According to DFT-r2SCAN, a neutral K interstitial in KLuW2O8 [C2/c] (24-atom cell, from the pure elements) has a defect formation energy of 2.43 eV.
At the DFT-PBEsol level, a neutral Zn-on-Si antisite in IrRhZnSi [F-43m] (64-atom cell, from the pure elements) shows a defect formation energy of -0.14 eV.
According to DFT-PBEsol, a neutral molybdenum vacancy (V_Mo) (site 1 of 2) in Ta₅Mo₃ [P4/mmm, no. 123] (supercell of 32 atoms, under molybdenum-rich conditions) has a defect formation energy of 3.10 eV.
According to PET-OMAD-S (machine-learned potential), a neutral sulfur vacancy (V_S) (site 3 of 3) in Cd₅HgS₃Se₃ [P3m1, no. 156] (relative to the pure elements, supercell of 36 atoms) has a defect formation energy of 2.69 eV.
At the DFT (LDA) level, a neutral silicon vacancy (V_Si) in Sr₂SiS₄ [Ama2, no. 40] (relative to the pure elements, supercell of 28 atoms) (remark: doubtful: it includes the strain energy of another functional's geometry) shows a defect formation energy of 4.69 eV.
According to DFT-r2SCAN, a neutral platinum vacancy (V_Pt) in Pt₂Te₃ [R3̄c, no. 167] (supercell of 30 atoms, under tellurium-rich conditions) has a defect formation energy of -0.17 eV.
At the r2SCAN+rVV10 level, neutral nitrogen in an interstitial position (Nᵢ) in TaWCr₂ [P4/mmm, no. 123] (relative to the pure elements, supercell of 32 atoms) shows a defect formation energy of -1.24 eV.
At the DFT-HSE06 level, a neutral Au vacancy (7-fold site) in SrAu3Sn3 [Pmmn] (28-atom cell, from the pure elements) (remark: doubtful: it includes the strain energy of another functional's geometry) shows a defect formation energy of 0.88 eV.